First-principles data

At the rev-vdW-DF2 level, the Sc-terminated ScSi(010) slab with Ge substituted at one Sc site 2.6 Å below the surface (axes c < a < b) (remark: run without spin, though it may be magnetic) shows a z(Ge) − z(top atoms of clean surface) of -2.88 Å, a Δr(Ge) relative to the lattice site of 0.25 Å, a minimum Ge–Si interatomic distance of 2.61 Å, a Bader charge on Ge of -0.14 e and a greatest distance moved by a host atom of 0.17 Å.
At the rev-vdW-DF2 level, Ge in place of one Si atom 4.5 Å below the Mo/Si-terminated tetragonal MoSi2(110) surface shows a z(Ge) − z(top atoms of clean surface) of -4.54 Å, a Δr(Ge) relative to the lattice site of 0.02 Å, a minimum Ge–Mo interatomic distance of 2.62 Å, a minimum Ge–Si interatomic distance of 2.63 Å, a Bader charge on Ge of -0.16 e and a greatest distance moved by a host atom of 0.04 Å.
At the rev-vdW-DF2 level, the Si-terminated TaSi2(10-12) slab with Ge substituted at one Si site 0.4 Å below the surface shows a z(Ge) − z(top atoms of clean surface) of -0.20 Å, a Δr(Ge) relative to the lattice site of 0.17 Å, a minimum Ge–Si interatomic distance of 2.56 Å, a minimum Ge–Ta interatomic distance of 2.76 Å, a Bader charge on Ge of -0.35 e and a greatest distance moved by a host atom of 0.02 Å.
According to rev-vdW-DF2, Si-terminated Mo3Si(110) with one Mo atom 2.4 Å below the surface replaced by Ge has a z(Ge) − z(top atoms of clean surface) of -2.51 Å, a Δr(Ge) relative to the lattice site of 0.18 Å, a minimum Ge–Mo interatomic distance of 2.46 Å, a minimum Ge–Si interatomic distance of 2.56 Å, a Bader charge on Ge of -0.21 e and a greatest distance moved by a host atom of 0.15 Å.
At the rev-vdW-DF2 level, Ge in place of one Ru atom in the top plane of the Ru(10-11) surface shows a z(Ge) − z(top atoms of clean surface) of 0.14 Å, a Δr(Ge) relative to the lattice site of 0.16 Å, a minimum Ge–Ru interatomic distance of 2.64 Å, a Bader charge on Ge of 0.09 e and a greatest distance moved by a host atom of 0.05 Å.
According to rev-vdW-DF2, Ge in place of one Ir atom 0.3 Å below the Al/Ir-terminated IrAl(110) surface has a z(Ge) − z(top atoms of clean surface) of 0.10 Å, a Δr(Ge) relative to the lattice site of 0.35 Å, a minimum Ge–Ir interatomic distance of 2.51 Å, a minimum Ge–Al interatomic distance of 2.88 Å, a Bader charge on Ge of 0.10 e and a greatest distance moved by a host atom of 0.52 Å.
At the rev-vdW-DF2 level, Si-terminated IrSi(011) with one Ir atom 0.8 Å below the surface replaced by Ge (indexed with b < a < c, Ge off-site after relaxation) (remark: metastable, as the impurity lies lower away from the site) shows a z(Ge) − z(top atoms of clean surface) of 0.56 Å, a Δr(Ge) relative to the lattice site of 1.58 Å, a minimum Ge–Ir interatomic distance of 2.51 Å, a minimum Ge–Si interatomic distance of 2.78 Å, a Bader charge on Ge of 0.35 e and a greatest distance moved by a host atom of 0.26 Å.
At the rev-vdW-DF2 level, the Si-terminated ZrSi2(021) slab with Ge substituted at one Si site 0.4 Å below the surface (axes c < a < b) shows a z(Ge) − z(top atoms of clean surface) of -0.27 Å, a Δr(Ge) relative to the lattice site of 0.14 Å, a minimum Ge–Si interatomic distance of 2.58 Å, a minimum Ge–Zr interatomic distance of 2.80 Å, a Bader charge on Ge of -0.48 e and a greatest distance moved by a host atom of 0.02 Å.